Simulation summary

When a substitutional C impurity at the Al site in wurtzite aluminium nitride in P63mc (charge -2, spin 1/2, about Cs symmetry, nucleus: N with 4 Al at 1.80 to 2.16 Å, 2.78 Å from the atom with the most spin) is calculated with DD-PBE0 on HSE06 geometries (remark: this charge is never the stable one), the ¹⁴N isotropic hyperfine coupling constant is 12.5 MHz, the axial part b of the ¹⁴N hyperfine interaction (A∥ = a_iso + 2b) is 2.46 MHz, the CQ(¹⁴N) is -0.47 MHz and the Voronoi spin population of the atom is 0.047 electrons.
We ran r2SCAN on HSE06 geometries on a H interstitial defect neighboring a substitutional P impurity at the Si site in β-trisilicon tetranitride in P63/m (charge -1, spin 1/2, about C1 symmetry, nucleus: N with 2 Si at 1.65 to 1.66 Å, 2.51 Å from the atom with the most spin) (remark: this charge is never the stable one; in a test radical the isotropic part was over 25% off the all-electron value) and found that its ¹⁴N isotropic hyperfine coupling constant is 32.1 MHz and its axial part b of the ¹⁴N hyperfine interaction (A∥ = a_iso + 2b) is 4.58 MHz.
When As on Si's site next to N on O's site in alpha-quartz SiO2 in P3221 (charge +1, spin 1/2, about C1 symmetry, nucleus: N with 1 As at 1.76 Å and 1 Si at 1.76 Å, part of the defect and with the most spin) is calculated with PBEsol on HSE06 geometries, the ¹⁴N isotropic hyperfine coupling constant is 17.3 MHz, the axial part b of the ¹⁴N hyperfine interaction (A∥ = a_iso + 2b) is 35.9 MHz, the CQ(¹⁴N) is -4.77 MHz and the Voronoi spin population of the atom is 0.780 electrons.
When C on N's site in BN in F-43m (charge 0, spin 1/2, about C3v symmetry, nucleus: N with 4 B at 1.53 to 1.58 Å, 2.62 Å from the atom with the most spin, mean of 3 alike) is calculated with DD-PBE0 on HSE06 geometries, the ¹⁴N isotropic hyperfine coupling constant is 3.79 MHz, the axial part b of the ¹⁴N hyperfine interaction (A∥ = a_iso + 2b) is 2.73 MHz, the CQ(¹⁴N) is 0.39 MHz and the Voronoi spin population of the atom is 0.040 electrons.
We ran HSE06 on a N vacancy defect in hexagonal gallium(III) nitride (charge +2, spin 1/2, about C3v symmetry, nucleus: N with 4 Ga at 1.90 to 1.97 Å, 1.9 Å from the atom with the most spin, mean of 3 alike) (remark: this charge is never the stable one) and found that its ¹⁴N isotropic hyperfine coupling constant is 4.58 MHz, its axial part b of the ¹⁴N hyperfine interaction (A∥ = a_iso + 2b) is 1.43 MHz, its CQ(¹⁴N) is 0.67 MHz, its asymmetry parameter of the electric-field-gradient (EFG) tensor is 0.54, its Voronoi spin population of the atom is 0.027 electrons and its atomic s spin population ρs (PAW sphere) is 0.002 electrons.
When an oxygen divacancy in disilicon dinitride oxide in Cmc21 (charge -1, spin 1/2, about Cs symmetry, nucleus: N with 3 Si at 1.72 to 1.80 Å, 4.36 Å from the atom with the most spin, mean of 2 alike) is calculated with DD-PBE0 on HSE06 geometries, the ¹⁴N isotropic hyperfine coupling constant is 17.4 MHz, the axial part b of the ¹⁴N hyperfine interaction (A∥ = a_iso + 2b) is 0.89 MHz, the CQ(¹⁴N) is -2.27 MHz and the Voronoi spin population of the atom is 0.025 electrons.
When a substitutional N impurity at the O site neighboring a substitutional Al impurity at the Hf site in baddeleyite-type hafnium dioxide (charge +1, spin 1/2, on the O site with 3 Hf at a mean 2.08 Å, about C1 symmetry, nucleus: N with 1 O at 1.37 Å, 1 Al at 1.88 Å and 1 Hf at 2.14 Å, part of the defect and with the most spin) is calculated with r2SCAN on HSE06 geometries (remark: this charge is never the stable one; in a test radical the isotropic part was over 25% off the all-electron value), the ¹⁴N isotropic hyperfine coupling constant is 57.7 MHz and the axial part b of the ¹⁴N hyperfine interaction (A∥ = a_iso + 2b) is 41.4 MHz.
When substitutional N neighboring substitutional Au in diamond cubic elemental silicon in Fd-3m (charge 0, spin 1, about C3v symmetry, nucleus: N with 3 Si at 1.85 Å, part of the defect, 2.97 Å from the atom with the most spin) is calculated with PBEsol on HSE06 geometries (remark: the ground state is unsure), the ¹⁴N isotropic hyperfine coupling constant is 0.14 MHz, the axial part b of the ¹⁴N hyperfine interaction (A∥ = a_iso + 2b) is -0.20 MHz, the CQ(¹⁴N) is -2.75 MHz and the Voronoi spin population of the atom is 0.017 electrons.